- β-Si₃N₄(0001) with a mixed termination of 6.0 NH₂ nm⁻² and 6.0 NH nm⁻², etch step (*N)2(*NH)SiBr + HF(g) + H2O(g) → (*N)2SiBrF···*NH2 + H2O(g) (HF adding across the Si-N back bond (to *NH), with H2O as the proton's relay), in-plane cell area of 1.50 nm²: r2SCAN+rVV10 (remark: not checked against measurements; a proton is already shared or passed in the adsorbed state) total binding energy of the two coadsorbed reactants relative to the free molecules and surface (negative if bound) -1.48 eV
- α-cristobalite SiO₂(101) slab terminated by 4.9 single Si–OH groups per nm² of surface, etch step (*O)SiF(CH3)2 + HF(g) + H2O(g) → *OH + H2O(g) + SiF2(CH3)2(g) (HF breaking the last Si-O back bond, with H2O as the proton's relay), in-plane cell area of 1.63 nm²: HSE06-D3(BJ)//r2SCAN+rVV10 with a CCSD(T) cluster correction (remark: not checked against measurements) total binding energy of the two coadsorbed reactants relative to the free molecules and surface (negative if bound) -1.21 eV, net energy change from isolated reactants to isolated products 0.07 eV, energy of the adsorbed products relative to the separated reactants -1.15 eV, total desorption energy of the two gaseous products 1.21 eV
- hydrogen-terminated silicon (110) with one Si-H bond per top-layer atom, etch step (*Si)Si(OH)3 + H2O(g) + NH3(g) → *SiH + NH3(g) + Si(OH)4(g) (H2O breaking the last Si-Si back bond, with NH3 as the proton's relay; once the site has reacted with 2 H2O), in-plane cell area of 1.25 nm²: HSE06-D3(BJ)//r2SCAN+rVV10 with a CCSD(T) cluster correction (remark: not checked against measurements) total binding energy of the two coadsorbed reactants relative to the free molecules and surface (negative if bound) -0.93 eV